α-Sr₂VO₄ (I4/mmm), ε_biax = +2.4% in the (100) plane
functional: MACE-MPA-0 (machine-learned potential)
strain-induced change in total energy: 8.618 meV per atom
mean in-plane normal stress in the tension-positive convention: 4.157 GPa

marcasite-type ruthenium dinitride, +3% uniaxial deformation along [001]
functional: PET-OMAD-S (machine-learned potential)
strain-induced change in total energy: 6.851 meV per atom
uniaxial tensile stress (negative in compression): 8.001 GPa

NbTiC₂ (P4/mmm)
functional: r²SCAN
product of resistivity and electron mean free path in the ab plane: 9.766 10⁻¹⁶ Ω m²
ρ0λ along c: 9.461 10⁻¹⁶ Ω m²

SrCuYSe₃ (P2₁/m)
functional: r²SCAN
average volume per atom: 25.5 Å³ per atom

AgInGa₄S₄Se₄ (P4̄2m)
functional: HSE06
crystal density: 4.574 g/cm³
⟨dNN⟩: 2.401 Å
lattice parameter along the a axis: 5.388 Å
cell length c: 11.83 Å
average distance from In to its 4 nearest neighbors: 2.477 Å
average distance from Ga to its 4 nearest neighbors: 2.375 Å

Rb₄HCl₂Br (P2/m)
functional: r²SCAN
remark: doubtful
directionally averaged hole effective mass (harmonic mean): 5.219 m_0

MgMo₂Rh₃ (P4/mmm)
functional: r²SCAN
average DOS within approximately ±0.2 eV of the Fermi level: 0.626 states/eV per atom
direction-averaged Drude plasma frequency: 6.266 eV
in-plane Drude plasma frequency: 6.623 eV
intraband plasma energy for polarisation parallel to the c axis: 5.482 eV
product of resistivity and electron mean free path, averaged over directions: 7.862 10⁻¹⁶ Ω m²
product of resistivity and electron mean free path in the ab plane: 7.191 10⁻¹⁶ Ω m²

Ta₂Ti₃C₂N₃ (P3m1), in the unit cell of Ta₂Mo₃C₂N₃
functional: PBEsol
total magnetic moment per atom: 0.06 μB/atom